First-principles data

Ac5KSe8 [No. 82] | r2SCAN+rVV10 | net magnetization: 0.0 μB per atom
TaTiN [No. 156], (01-11) surface plane | RPBE | adsorption energy of atomic oxygen at the GGA-RPBE level: -2.99 eV | RPBE adsorption energy of CO: -2.35 eV | ΔE_O* − ΔE_CO* from RPBE: -0.64 eV
Fe3Sr8N8 [No. 12], neutral N vacancy (VN) | DFT-r2SCAN | ΔM_tot per vacancy: 1.02 Bohr magnetons
Ir2Ni3 [No. 166], (01-18) surface plane | DFT-r2SCAN | surface energy σ: 2.4 J/m^2
La2MgCrO6 [P-1] | DFT-r2SCAN | volume per atom: 12 Å3/atom
CdSc2Te4 [Fd-3m] | r2SCAN+rVV10 | net magnetization: 0.0 μB per atom
Ir7Ru3 [No. 12], species: O2 | DFT-r2SCAN | exothermicity of the O2 uptake reaction: 3.51 eV per molecule | O2 uptake by weight in the first reaction step: 3.1 %
Ga5Zn3Ba2 [No. 115] | r2SCAN+rVV10 | net magnetization: 0.0 μB per atom
Ti2Be2Ga [P4/mbm], (201) surface | DFT-r2SCAN | WF: 4.3 eV
GaTlTe2 [No. 140], neutral Ga vacancy (VGa) | r2SCAN+rVV10 (remark: unsure) | ΔM_tot per vacancy: 0.00 Bohr magnetons
Nb6Mn3O11 [No. 164] | DFT-r2SCAN | volume per atom: 12 Å3/atom
CdBa2Te3 [No. 62] | a search for surface states (r2SCAN+rVV10) (remark: may differ on a face or cut of like energy) | calculated extent of unoccupied surface states into the band gap: 0.00 eV | calculated in-gap extent of occupied surface states above the bulk VBM: 0.10 eV | calculated energy range of the band gap covered by surface states: 0.10 eV